First-principles data

compound	space group	system	theory	formation enthalpy [eV]
HfTiO₄	I4̄m2, no. 119	neutral Ti_{Hf} center, 30-atom supercell at -1.6% equibiaxial strain parallel to (001), pure elements as reservoirs	PET-MAD-S 1.6+D3(BJ) (machine-learned potential)	1.07